Al₂InYO₆ (R32) by SevenNet-l3i5 (machine-learned potential) => mean atomic volume 10.4 Å^3/atom
Sn3GeO8 (Pmmm), neutral Sn vacancy (site 3 of 3), 24-atom cell by DFT-PBEsol => mean outward displacement of first-shell atoms from the defect site 0.024 angstrom, greatest distance moved by any host atom 0.051 angstrom
WSnS₂Se₂ (P6̄m2) by r2SCAN+rVV10 (remark: doubtful: the cell and its end members may not have kept one structure) => alloy formation enthalpy from the P6̄m2 parent compounds WSSe and SnSSe 193.1 meV atom⁻¹
ordered ZrSn₀.₅Ge₀.₅O₄ (P2/m) by rigid-ion Morse (force field) => mean atomic volume 11.7 Å^3/atom